DFT results

The reaction EtOH → OEt* + H* (by O-H scission, opening one of the surface's Si-N bonds; EtOH = ethanol) on a-Si3N4 with an areal density of 4.3 per nm² for NH2 and 4.3 per nm² for NH (1.16 nm² cell, gas at 10 Pa) was studied in transition-state theory on rev-vdW-DF2//r2SCAN+rVV10 (remark: this method missed its lab check on sticking probabilities; its edge-sharing tetrahedra may be unusually reactive; one patch of a glass that a learned potential made; the product can fall back, so it assumes a further step that takes 1 s; the slab has a lower form), where its log10 of the net rate per site in s⁻¹, ignoring competing reactions (150 °C) equals -5.9, its log10 of the net rate per site in s⁻¹, ignoring competing reactions (250 °C) equals -5.0, its log10 of the net rate per site in s⁻¹, ignoring competing reactions (350 °C) equals -5.9 and its log10 of the net rate per site in s⁻¹, ignoring competing reactions (450 °C) equals -6.8.
An O_i-O_i pair in corundum (Al2O3) (in its lowest form at each charge) was studied in HSE06 (remark: the supercell may bias an open shell's anisotropy; not checked against measurements), where its transition level above the valence band top at a hydrostatic volume change of -1.5% (+2/+1) equals 0.900 eV, its transition level above the valence band top at a hydrostatic volume change of +1.5% (+2/+1) equals 1.034 eV, its transition level above the valence band top at +2% biaxial strain in the (001) plane (+2/+1) equals 0.916 eV, its transition level above the valence band top at -1% strain under uniaxial stress along [100] in the most favourable orientation (+2/+1) equals 0.913 eV and its transition level above the valence band top at +1% strain under uniaxial stress along [100] in the most favourable orientation (+2/+1) equals 0.940 eV.
the reaction Ni(iPr-amd)2* → Ni(CH3CH(CH2)NC(CH3)NCH(CH3)CH3)(iPr-amd)* + H* on Al/Ni-terminated NiAl(110) precovered with 8.5 H per nm² (1.64 nm² cell, iPr-amd: N,N'-diisopropylacetamidinate) was studied in r2SCAN+rVV10//rev-vdW-DF2 (remark: the same calculation in rev-vdW-DF2 missed its lab check on clean surfaces' barriers; any barrier to entering the layer is left out), where its energy of the transition state relative to the gas-phase reactant equals 0.12 eV.
the aqueous cleavage of the Si-H bond of Si(OH)-H on an edge of a ten-atom cage cut from silicon and capped with H, as on a (100) face (a cluster model of silicon) by F⁻ (3 further explicit waters, etchant at 1 mol/L, associative path) was studied in ωB97M-V/SMD//B3LYP-D4 (remark: this method missed its lab check), where its Gibbs energy barrier at 25 °C (largest rise from the reactants or any minimum reached first) equals 86.4 kJ/mol, its log10 of the Eyring rate per bond in s⁻¹ (25 °C, 1 mol/L of etchant) equals -2.3 and its log10 of the second-order Eyring rate constant per bond in L mol⁻¹ s⁻¹ (25 °C, dilute limit) equals -2.3.
Within HSE06, a W_i center in 4H-SiC in No. 186 (4H polytype, charge +3, spin 1/2, about Cs symmetry, nucleus: C with 3 Si at 1.87 to 1.97 Å and 1 W at 1.98 Å, 1.98 Å from the atom with the most spin) is found to have a principal ¹³C hyperfine value (smallest in size) of -11.7 MHz, a principal ¹³C hyperfine value (middle in size) of -17.0 MHz, a principal ¹³C hyperfine value (largest in size) of 25.6 MHz and a core-polarization part of the isotropic ¹³C hyperfine coupling of -12.5 MHz.
wurtzite Al0.67Sc0.33N with In on 8.33% of the cation sites (stress-free, one quasi-random Al28Sc16In4N48 cell, single domain) was studied in PBEsol (remark: not checked against measurements), where its piezoelectric constant e33 equals 2.45 C/m², its piezoelectric constant e31 equals -0.72 C/m², its piezoelectric constant e15 equals -0.28 C/m² and its piezoelectric constant e31,f of a clamped film equals -2.35 C/m².
Within harmonic transition-state theory on RPBE//rev-vdW-DF2, the elementary step SiH3CH3* → CH3* + SiH3* on Ni-terminated δ-phase Ni2Si(100) (b < a < c setting) (remark: it probably has a faster way to split; an earlier saddle may be higher) is found to have a log10 of the forward rate constant in s⁻¹ (200 °C) of 1.2, a log10 of the forward rate constant in s⁻¹ (300 °C) of 3.2, a log10 of the forward rate constant in s⁻¹ (400 °C) of 4.6, a log10 of the backward rate constant in s⁻¹ (300 °C, per site at unit coverages) of 5.4 and a log10 of the reaction probability per collision from the gas (300 °C) of -4.3.
A F_O-H_i pair in monoclinic ZrO2 (charge +1, spin 1/2, on the O site with 3 Zr at a mean 2.09 Å, about C1 symmetry, nucleus: Zr with 7 O at 2.05 to 2.25 Å, 3.34 Å from the atom with the most spin) was studied in HSE06 (remark: hardly checked against measurements for such a metal; this charge is never the stable one; the orbital term is left out, and may be large; the isotropic part lacks core polarization), where its axial ⁹¹Zr hyperfine coupling b (A∥ = a + 2b) equals 0.95 MHz.
Hf0.5Zr0.5O2:Yb (12.5 cat%) in the monoclinic P21/c phase with compensating V_O on 3.12% of sites (stress-free, one quasi-random Hf14Zr14Yb4O62 cell) was studied in HSE06 on r2SCAN+rVV10 geometries (remark: not checked against measurements; 4f levels left out), where its calculated band gap (counting any defect levels) equals 5.09 eV.
Within r2SCAN ΔSCF on r2SCAN+rVV10 geometries, an Al atom (bonded to 2 C, and to 2 Ru of the surface) of intact adsorbed AlHMe2 on clean (110)-oriented RuAl surface (coverage 1.00 per nm²) (remark: its lab check passed, but had no case like this; partly dissociated, with a bond stretched by over 18%; its calibration, in a metal, may not carry over; at best metastable, as a reacted form is lower) is found to have a core-level Al 2p3/2 binding energy (from the Fermi level, calibrated to one measured line) of 71.80 eV.
the loss of one H atom from adsorbed CH2C(O)CHC to the Mo(110) surface, leaving CHC(O)CHC* and H* was studied in harmonic transition-state theory on rev-vdW-DF2 (remark: this method missed its lab check on barriers), where its log10 of the forward rate constant in s⁻¹ (200 °C) equals 5.8, its log10 of the forward rate constant in s⁻¹ (300 °C) equals 7.0, its log10 of the forward rate constant in s⁻¹ (400 °C) equals 7.9 and its log10 of the backward rate constant in s⁻¹ (300 °C, per site at unit coverages) equals 6.1.
an unsupported (100) nanosheet comprising 6 cationic layers of orthorhombic Pbcn-HfO2 (indexed on a 4.9 × 5.7 × 5.2 Å cell, with 1 HF taken up on each face per 30 Å² cell) was studied in r2SCAN+rVV10 (remark: not checked against measurements), where its surface stress along the cell's 5.20 Å edge (positive if tensile) equals -2.47 N/m, its surface stress perpendicular to the cell's 5.20 Å edge (positive if tensile) equals -0.30 N/m and its magnitude of the shear surface stress along the cell's 5.20 Å edge equals 0.15 N/m.
The reaction O-H* + Ru(tmm)(CO)3 → O-Ru(CO)3(tmm·H)* (Ru(tmm)(CO)3 = tricarbonyl(trimethylenemethane)ruthenium) on amorphous SiO2 with 4.1 OH per nm² (1.45 nm² cell) was studied in r2SCAN+rVV10 (remark: one patch of a glass that a learned potential made; the reference surface relaxed to a lower form; the slab has a lower form), where its length of the new H-C bond in the product equals 1.09 Å and its length of the new Ru-O bond in the product equals 2.13 Å.
wurtzite GaN in which Zn replaces 2.08% of the cations and O replaces 2.08% of the anions (stress-free, one quasi-random Ga47ZnN47O cell) was studied in r2SCAN (remark: not checked against measurements), where its lattice constant a equals 3.185 Å and its lattice constant c equals 5.187 Å.
Within r2SCAN, the asymmetric 61.9° grain boundary (1 -5 5)/(-7 -1 1) (Σ17) in fluorite NiSi2 (remark: not checked against measurements) is found to have a grain boundary energy of 0.85 J/m².
Cu interstitial in carbon-doped oxide (SiCOH) with CH3:Si = 2:3 (mean over cells' lowest sites) was studied in r2SCAN (remark: not checked against measurements; the glass is a bond-switching model; inside a band), where its transition level above valence band (+2/+1) equals -0.07 eV.
Within PBEsol, a Li_i center in monoclinic Ga2O3 (in the lowest form on its migration path) (remark: not checked against measurements) is found to have a lowest principal value of the elastic dipole (positive if it expands the crystal) (charge +1, Fermi level at the valence band top) of 1.3 eV, a middle principal value of the elastic dipole (positive if it expands the crystal) (charge +1, Fermi level at the valence band top) of 4.7 eV and a highest principal value of the elastic dipole (positive if it expands the crystal) (charge +1, Fermi level at the valence band top) of 10.5 eV.
Within PBEsol on HSE06 geometries, a Pt_Ga center in InGaZnO4 in No. 10 (Ga and Zn ordered in rows, charge 0, spin 1/2, about Cs symmetry, nucleus: Ga with 5 O at 1.88 to 2.14 Å, 5.46 Å from the atom with the most spin) (remark: the isotropic part lacks core polarization) is found to have an isotropic ⁶⁹Ga hyperfine coupling a of 22.6 MHz and an axial ⁶⁹Ga hyperfine coupling b (A∥ = a + 2b) of 0.45 MHz.
The reaction MoCl5 → MoCl4* + Cl* at a full inhibitor layer of ethanol (bound by EtOH → C2H5O* + ½ H2; 4.2 per nm²) on bare (111) face of platinum (1.67 nm² cell, gas at 10 Pa) was studied in transition-state theory on r2SCAN+rVV10 (remark: not checked against measurements; from a constrained structure, not a true saddle; the product can fall back, so it assumes a further step that takes 1 s; the reference layer relaxed to a lower form; with estimated vibrations), where its log10 of the net rate per site in s⁻¹, ignoring competing reactions (250 °C) equals -1.6, its log10 of the net rate per site in s⁻¹, ignoring competing reactions (400 °C) equals -4.2 and its log10 of the net rate per site in s⁻¹, ignoring competing reactions (550 °C) equals -5.9.
wurtzite Al0.67Sc0.33N containing 16.7 at.% boron relative to total cations ((0001) film at -3% biaxial strain, one quasi-random Al24Sc16B8N48 cell) was studied in r2SCAN+rVV10, where its effective coordination number of N equals 2.9 and its mean bond length of N equals 1.777 Å.
an isolated pair of neutral C and Ne atoms (lowest electronic state found) was studied in scalar-relativistic r2SCAN, where its highest occupied orbital energy (2.2 Å apart) equals -6.37 eV and its highest occupied orbital energy (2.4 Å apart) equals -6.46 eV.
Within r2SCAN+rVV10, wurtzite Al0.75Sc0.25N co-doped with Mg (2.08% of cation sites) and Si (2.08% of cation sites) (stress-free, one quasi-random Al34Sc12SiMgN48 cell) is found to have a mean Bader charge of Al of 2.50 e, a mean Bader charge of Sc of 1.88 e, a mean Bader charge of Mg of 1.69 e, a mean Bader charge of Si of 3.13 e and a mean Bader charge of N of -2.34 e.
Within r2SCAN+rVV10, a C atom (in C14H16Ru; bonded to 2 H and 2 C; one of 2 alike) of reacted Ru(EtCp)2 (split into C14H16Ru (on Ru) and 2 × H (on Ru)) on bare Ru(0001) (coverage 0.99 per nm²) (remark: other products may be lower) is found to have a shortest bond length C-H of 1.09 Å, a longest bond length C-H of 1.10 Å, a shortest bond length C-C of 1.49 Å, a longest bond length C-C of 1.53 Å and a height above the adsorbate-free surface's top heavy atom of 4.5 Å.
the OsOCl + O⁺ + 2e⁻ channel in the electron ionization of gas-phase OsO2Cl was studied in ωB97M-V//ωB97X-D3(BJ) (remark: not checked against measurements; includes a large, rough spin-orbit shift), where its thermochemical threshold energy at 0 K equals 19.53 eV.